zirconium iron boride (ZrFe3B2) in P6/mmm, Ga dopant on a B site, 1 out of 12 by HSE (remark: doubtful: it includes the strain energy of another functional's geometry) => substitution energy 0.4 eV
Sr-Pt-Zn-Ga compound Sr2PtZn3Ga4 in C222, Al dopant on a Zn site (5-fold site), 1 out of 9 by PET-OMAD-S (machine-learned potential) => substitution energy 0.1 eV
La-Pt-Cu compound La2PtCu3 in Fmmm, Au dopant on a Pt site, 1 out of 6 by r²SCAN => substitution energy 0.6 eV
kesterite copper zinc germanium sulfide in I-4, Cr dopant on a Ge site, 1 out of 4 by PET-OMat-S+D3(BJ) (machine-learned potential) => substitution energy -0.1 eV
molybdenum zinc nitride (Mo3Zn2N) in P4132, P dopant on a N site, 1 out of 4 by GGA-PBEsol => substitution energy 1.6 eV
copper gallium telluride (CuGa2Te4) in P-42m, Bi dopant on a Te site, 1 out of 16 by r²SCAN => substitution energy 0.7 eV
La2ScPd4Si3 in C222, As substituting for Si (5-fold site), 1 in 9 by SCAN+rVV10 (remark: doubtful: it includes the strain energy of another functional's geometry) => substitution energy -0.4 eV
ordered LaAs0.5Sb0.5 in R-3m, Bi dopant on a Sb site, 1 out of 7 by HSE (remark: doubtful: it includes the strain energy of another functional's geometry) => substitution energy 0.5 eV